DFT results

GaAuSc (P-6m2), Si replacing Ga, 1 of 12 replaced
functional: PBEsol
remark: doubtful
density of states N(E) averaged over approximately E_F ± 0.4 eV: 0.522 states/eV per atom